Calculated properties

[DFT-PBEsol] Ni3In2Bi2 [C2/m], +1.2% biaxial strain in the (010) plane: V/N = 19.2 Å³/atom
[DFT-PBE] ZrMoN2 [P-3m1]: V/N = 11.2 Å³/atom